{"compound": "(-111)-oriented monoclinic ZrO2 after surface hydroxylation (4.5 × 10¹⁴ OH/cm² in bridging sites)", "system": "surface Zr atom (bonded to 6 O, and to O of the adsorbate; 1.5 Å below the adsorbate-free surface's top heavy atom; one of 2 alike) beside reacted 2,2,6,6-tetramethyl-3,5-heptanedione (enol) (split into C11H19O2 (on Zr) and H (on O)), coverage 0.56 per nm²", "method": "HSE06 ΔSCF on r2SCAN+rVV10 geometries", "remark": "its lab check passed, but had no case like this; its calibration, in a metal, may not carry over; other products may be lower; less sure for a transition metal in a compound", "Zr 3d5/2 binding energy (referenced to the vacuum level of the adsorbate-free surface, calibrated to one measured line) [eV]": 186.15}